When a neutral Bi vacancy (next to 8 Bi, 2 Ca and 2 La) in CaLaBi6 [P4/mmm] (32-atom cell) is calculated with r²SCAN, the mean outward NN displacement Δr around the defect is -0.082 Å and the largest displacement of a host atom is 0.178 Å.
When a neutral Cu vacancy in Ag3Cu2 [R-3m] (35-atom cell) is calculated with r²SCAN, the mean outward NN displacement Δr around the defect is -0.004 Å and the largest displacement of a host atom is 0.140 Å.
When a neutral vacant Ru site (VRu) (next to 8 Ru and 4 Ta) in CoRu<sub>5</sub>Ta<sub>2</sub> [No. 123] (32-site supercell) is calculated with r²SCAN, the mean outward NN displacement Δr around the defect is -0.025 Å and the largest displacement of a host atom is 0.042 Å.
When a neutral Al-on-Ga antisite in Sc2GaAl2N5 [R-3m] (40-atom cell) is calculated with r²SCAN, the mean outward NN displacement Δr around the defect is -0.037 Å and the largest displacement of a host atom is 0.037 Å.
When a neutral vacant Ru site (VRu) in IrRu<sub>2</sub>Hf<sub>3</sub> [No. 123] (24-site supercell) is calculated with r²SCAN, the mean outward NN displacement Δr around the defect is -0.049 Å and the largest displacement of a host atom is 0.079 Å.
When neutral Zr on the Al site (ZrAl) in AlZnPd<sub>4</sub>Zr<sub>2</sub> [No. 164] (72-site supercell) is calculated with r²SCAN, the mean outward NN displacement Δr around the defect is 0.056 Å and the largest displacement of a host atom is 0.088 Å.
We ran r²SCAN on a neutral O vacancy (next to 2 Nb and 1 Ti) in HfNb2TiO8 [C2] (36-atom cell) and found that its mean outward NN displacement Δr around the defect is -0.392 Å and its largest displacement of a host atom is 0.632 Å.
We ran r²SCAN on neutral Ge on the Ga site (GeGa) (site 2 of 3) in Ga<sub>3</sub>Ba<sub>4</sub>Ge [No. 25] (32-site supercell) and found that its mean outward NN displacement Δr around the defect is -0.013 Å and its largest displacement of a host atom is 0.045 Å.